First-principles data

formula  symmetry  functional  result
CrRh3  P63/mmc  r2SCAN  d ln M/d ln V 1.81; bulk modulus under hydrostatic loading 232 GPa
EuAgBi  No. 194  r²SCAN+rVV10  shortest Ag–Bi distance 2.81 angstrom; shortest Eu–Ag distance 3.47 angstrom
Sr2Cu5Zn5  No. 47  r2SCAN  elastic stiffness constant C44 28.5 GPa; elastic stiffness constant C55 37.4 GPa; elastic stiffness constant C66 44.4 GPa
BaGaAs  No. 156  r²SCAN + SOC  spin-orbit-induced spin splitting in the valence band 43 meV; CB spin splitting 0.00 meV; conduction-band spin-splitting constant α 0.09 eV Å
Mg3Rh4Ga  No. 123  r2SCAN  imaginary part of the dielectric constant due to interband transitions at 0.5 eV 34; imaginary part of the dielectric constant due to interband transitions at 0.75 eV 25; imaginary part of the dielectric constant due to interband transitions at 1 eV 19; imaginary part of the dielectric constant due to interband transitions at 1.25 eV 11; imaginary part of the dielectric constant due to interband transitions at 1.5 eV 10; imaginary part of the dielectric constant due to interband transitions at 2 eV 14
orthorhombic Cu4SnS4  -  r2SCAN  Cu 3d electron count per atom (filled states) 9.8; EF-referenced center of mass of the occupied Cu 3d partial DOS -2.38 eV; Sn 5s electron count per atom (filled states) 1.3; EF-referenced center of mass of the occupied Sn 5s partial DOS -8.82 eV; Sn 5p electron count per atom (filled states) 1.9; S 3p electron count per atom (filled states) 4.8
LaCu2GaSn  No. 129  r2SCAN  density of states at the Fermi level 0.39 per eV per atom
Rb4AgCl6  No. 128  r²SCAN+rVV10 shifted to the HSE06 gap  n⊥c (λ = 589 nm) 2.21; refractive index along the c axis at 589 nm 2.04